Computed values

At the PBEsol level, KNaZn3O4 [Cm] shows a heat of formation of -1.5 eV atom⁻¹.
According to PET-OMAD-S (machine-learned potential), Al2B2P3N [P3m1] has a heat of formation of -0.5 eV atom⁻¹.